HSE06 gives a nearest-neighbor Va(N)–C(N) pair in beta-Si3N4 (3-fold Si-coordinated N site (mean distance 1.73 Å) and 3-fold Si-coordinated N site (mean distance 1.74 Å), total magnetic moment 0 μB for q = 0 and 1 μB for q = -1) (remark: such values missed their lab check) a Franck–Condon energy EFC in final charge state 0, from the ground-state geometry of initial charge state -1 of 1.15 eV and a Franck–Condon energy EFC in final charge state -1, from the ground-state geometry of initial charge state 0 of 1.58 eV.
HSE06 predicts that C on N's site next to a vacancy of Al in wurtzite AlN [P63mc] (net spin 1 μB at charge +3 and 0 μB at charge +2) (remark: it has rearranged away from the named sites; the same atoms are lower as another defect; an unsure charge correction; such values missed their lab check) has a Franck–Condon energy EFC in final charge state +3, from the ground-state geometry of initial charge state +2 of 0.86 eV, a Huang–Rhys S of the final charge state +3 after a vertical transition at the geometry of charge state +2 of 19, a ħΩ (charge +3, +3/+2 configuration coordinate) of 38 meV, a Franck–Condon energy EFC in final charge state +2, from the ground-state geometry of initial charge state +3 of 1.21 eV, a Huang–Rhys S of the final charge state +2 after a vertical transition at the geometry of charge state +3 of 23 and a ħΩ (charge +2, +3/+2 configuration coordinate) of 48 meV.
HSE06 gives a Co(Y) center in cubic Y2O3 [Ia-3] (at the Y site with 6 O neighbors (average distance 2.28 Å), spin moment 3 μB in the -1 charge state and 2 μB in the -2 charge state, with the -1 charge state in a metastable structure) (remark: such values missed their lab check) a Franck–Condon energy EFC in final charge state -1, from the ground-state geometry of initial charge state -2 of 1.48 eV and a Franck–Condon energy EFC in final charge state -2, from the ground-state geometry of initial charge state -1 of 1.56 eV.
HSE06 gives a Sb(Si) center in sinoite (Si2N2O) (total spin moment of 1 μB in the -2 charge state and 0 μB in the -3 charge state, with a metastable structure in the -2 charge state) (remark: one charge is never the lowest (negative U); the same atoms are lower as another defect; such values missed their lab check) a Franck–Condon energy EFC in final charge state -2, from the ground-state geometry of initial charge state -3 of 1.25 eV, a Huang–Rhys S of the final charge state -2 after a vertical transition at the geometry of charge state -3 of 32, a ħΩ (charge -2, -2/-3 configuration coordinate) of 34 meV, a Franck–Condon energy EFC in final charge state -3, from the ground-state geometry of initial charge state -2 of 1.28 eV, a Huang–Rhys S of the final charge state -3 after a vertical transition at the geometry of charge state -2 of 37 and a ħΩ (charge -3, -2/-3 configuration coordinate) of 30 meV.
r2SCAN predicts that interstitial H next to interstitial O in zinc-blende SiGe [F-43m] (an ordered alloy, net spin 0 μB at charge +1 and 1 μB at charge 0, in a metastable form at charge +1) (remark: one charge is never the lowest (negative U); from an extrapolated curve; such values missed their lab check) has a Franck–Condon energy EFC in final charge state +1, from the ground-state geometry of initial charge state 0 of 0.67 eV.
HISS predicts that Ge on Si's site next to Sn on Si's site in α-quartz SiO2 [P3221] (net spin 1 μB at charge -1 and 0 μB at charge -2) (remark: the same atoms are lower as another defect; such values missed their lab check) has a Franck–Condon energy EFC in final charge state -1, from the ground-state geometry of initial charge state -2 of 1.61 eV, a Huang–Rhys S of the final charge state -1 after a vertical transition at the geometry of charge state -2 of 49, a ħΩ (charge -1, -1/-2 configuration coordinate) of 27 meV, a Franck–Condon energy EFC in final charge state -2, from the ground-state geometry of initial charge state -1 of 1.61 eV, a Huang–Rhys S of the final charge state -2 after a vertical transition at the geometry of charge state -1 of 49 and a ħΩ (charge -2, -1/-2 configuration coordinate) of 27 meV.
HSE06 predicts that a Hg(Ge) center in rutile GeO2 (spin state with total moment 1 μB for defect charge +1 and 2 μB for defect charge 0) (remark: such values missed their lab check) has a Franck–Condon energy EFC in final charge state +1, from the ground-state geometry of initial charge state 0 of 0.83 eV, a Huang–Rhys S of the final charge state +1 after a vertical transition at the geometry of charge state 0 of 12, a ħΩ (charge +1, +1/0 configuration coordinate) of 59 meV, a Franck–Condon energy EFC in final charge state 0, from the ground-state geometry of initial charge state +1 of 0.97 eV, a Huang–Rhys S of the final charge state 0 after a vertical transition at the geometry of charge state +1 of 14 and a ħΩ (charge 0, +1/0 configuration coordinate) of 61 meV.
HISS predicts that a nearest-neighbor Te(Si)–Pt(Si) pair in diamond cubic Si (spin state with total moment 0 μB for defect charge +2 and 1 μB for defect charge +1) (remark: such values missed their lab check) has a Franck–Condon energy EFC in final charge state +2, from the ground-state geometry of initial charge state +1 of 0.16 eV, a Huang–Rhys S of the final charge state +2 after a vertical transition at the geometry of charge state +1 of 8.6, a ħΩ (charge +2, +2/+1 configuration coordinate) of 18 meV, a Franck–Condon energy EFC in final charge state +1, from the ground-state geometry of initial charge state +2 of 0.15 eV, a Huang–Rhys S of the final charge state +1 after a vertical transition at the geometry of charge state +2 of 8.5 and a ħΩ (charge +1, +2/+1 configuration coordinate) of 18 meV.
r2SCAN predicts that S on O's site next to interstitial H in monoclinic HfO2 [P21/c] (on the O site with 3 Hf neighbours at a mean 2.08 Å, net spin 0 μB at charge +3 and 1 μB at charge +2) (remark: it has rearranged away from the named sites; one charge is never the lowest (negative U); such values missed their lab check) has a Franck–Condon energy EFC in final charge state +3, from the ground-state geometry of initial charge state +2 of 2.00 eV, a Huang–Rhys S of the final charge state +3 after a vertical transition at the geometry of charge state +2 of 36, a ħΩ (charge +3, +3/+2 configuration coordinate) of 52 meV, a Franck–Condon energy EFC in final charge state +2, from the ground-state geometry of initial charge state +3 of 2.26 eV, a Huang–Rhys S of the final charge state +2 after a vertical transition at the geometry of charge state +3 of 77 and a ħΩ (charge +2, +3/+2 configuration coordinate) of 27 meV.
HISS predicts that a nearest-neighbor Si(C)–Mg(Si) pair in 4H-SiC [P63mc] (on the quasi-cubic site of C and the quasi-cubic site of Si, net spin 1 μB at charge +3 and 2 μB at charge +2) (remark: it has rearranged away from the named sites; one charge is never the lowest (negative U); such values missed their lab check) has a Franck–Condon energy EFC in final charge state +3, from the ground-state geometry of initial charge state +2 of 0.54 eV and a Franck–Condon energy EFC in final charge state +2, from the ground-state geometry of initial charge state +3 of 0.80 eV.
DD-r2SCAN predicts that an As(B) center in c-BAs (spin state with total moment 1 μB for defect charge +1 and 0 μB for defect charge 0) (remark: such values missed their lab check) has a Franck–Condon energy EFC in final charge state +1, from the ground-state geometry of initial charge state 0 of 0.06 eV, a Huang–Rhys S of the final charge state +1 after a vertical transition at the geometry of charge state 0 of 1.8, a ħΩ (charge +1, +1/0 configuration coordinate) of 32 meV, a Franck–Condon energy EFC in final charge state 0, from the ground-state geometry of initial charge state +1 of 0.06 eV, a Huang–Rhys S of the final charge state 0 after a vertical transition at the geometry of charge state +1 of 1.8 and a ħΩ (charge 0, +1/0 configuration coordinate) of 31 meV.
r2SCAN gives a nearest-neighbor H(i)–Mg(Hf) pair in ordered Hf0.5Zr0.5O2 [Pc] (spin state with total moment 1 μB for defect charge -2 and 0 μB for defect charge -3) (remark: one charge is never the lowest (negative U); the pair isn't bound at some charges; such values missed their lab check) a Franck–Condon energy EFC in final charge state -2, from the ground-state geometry of initial charge state -3 of 2.06 eV.
r2SCAN gives an Ag(Ga) center in 3C-GaP (spin state with total moment 3 μB for defect charge +1 and 2 μB for defect charge 0) (remark: the spin is unsure; a lower electronic state was found; one charge would lose its carrier to a band; such values missed their lab check) a Franck–Condon energy EFC in final charge state +1, from the ground-state geometry of initial charge state 0 of 0.11 eV, a Huang–Rhys S of the final charge state +1 after a vertical transition at the geometry of charge state 0 of 6.2, a ħΩ (charge +1, +1/0 configuration coordinate) of 15 meV, a Franck–Condon energy EFC in final charge state 0, from the ground-state geometry of initial charge state +1 of 0.12 eV, a Huang–Rhys S of the final charge state 0 after a vertical transition at the geometry of charge state +1 of 6.5 and a ħΩ (charge 0, +1/0 configuration coordinate) of 16 meV.
HSE06 gives a Br(P) center in zinc blende BP (remark: unreliable, as a larger cell changes the relaxation energy greatly) a Franck-Condon shift dFC for capture of an electron by a center of charge +2 of 0.16 eV and a mean energy of the phonons coupled to electron capture by a center of charge +2 of 69 meV.
HSE06 predicts that Be on Ga's site next to Ca on Ga's site in wurtzite GaN [P63mc] (net spin 0 μB at charge 0 and 1 μB at charge -1) (remark: from an extrapolated curve; such values missed their lab check) has a Franck–Condon energy EFC in final charge state 0, from the ground-state geometry of initial charge state -1 of 1.53 eV and a Franck–Condon energy EFC in final charge state -1, from the ground-state geometry of initial charge state 0 of 3.49 eV.
r2SCAN+rVV10 with HSE06 band edges gives a Mo(Al) center in zinc blende AlSb (remark: unreliable, as a larger cell changes the relaxation energy greatly) a Franck-Condon shift dFC for capture of an electron by a center of charge +1 of 0.18 eV.